A surface Zn atom (bonded to H and 3 O; 0.9 Å below the adsorbate-free surface's top heavy atom) beside intact adsorbed SiHCl3 on pristine am-InGaZnO₄ surface (adsorbate coverage of 0.86 per nm²) was studied in PBEsol ΔSCF on r²SCAN+rVV10 geometries (remark: its lab check passed, but had no case like this; one small patch, and a learned potential made the glass; partly dissociated, with a bond stretched by over 18%; its calibration, in a metal, may not carry over; at best metastable, as a reacted form is lower), where its Zn 2p3/2 BE (vs. E_vac of the adsorbate-free surface, one-point calibration to experiment) equals 1028.28 eV.
A surface Zn atom (bonded to 3 F and O; 1.4 Å below the surface's top heavy atom; one of 4 alike) of fluorinated wurtzite ZnO(10-10), with 11.9 F per nm² was studied in PBEsol ΔSCF on r²SCAN+rVV10 geometries (remark: its lab check passed, but had no case like this; the surface is metastable, as it has a lower form; its calibration, in a metal, may not carry over), where its zinc 2p3/2 ionisation energy referred to the vacuum level and calibrated against one measured line equals 1028.44 eV.